Calculated properties

According to DFT-HSE06, CaMgPb₂P₄ (I4̄, tetragonal) has a mass density of 4.402 g/cc, an average distance from each atom to its closest neighbor of 2.616 angstrom, an a-axis lattice constant of 6.214 angstrom, a unit-cell parameter c of 11.78 angstrom and an average Pb-site bond length (4 nearest neighbors) of 2.604 angstrom.
According to DFT-r2SCAN, LiVTe₂ (P6̄m2, hexagonal) has a mass density of 5.886 g/cc, an average distance from each atom to its closest neighbor of 2.737 angstrom, an a-axis lattice constant of 3.702 angstrom and a unit-cell parameter c of 29.76 angstrom.